Simulation summary

Ni2RhIr2 in Immm | r2SCAN meta-GGA | density 15.70 g/cm³ | energy above competing phases 41 meV/atom | cohesive energy 5.78 eV/atom | states at Fermi level 1.20 per eV per atom